Simulation summary

CdHg2Zn3Se3Te3 (space group P31m) by PBE+U (remark: doubtful: it includes the strain energy of another functional's geometry) => energy of mixing ΔE_mix (reference states: HgZnSeTe and CdZnSeTe, both in space group P3m1) 0.346 meV per atom
Cd2HgSe3Te3Zn3 (space group P31m) by PBE0 (remark: doubtful: it includes the strain energy of another functional's geometry) => energy of mixing ΔE_mix (reference states: HgZnSeTe and CdZnSeTe, both in space group P3m1) 0.071 meV per atom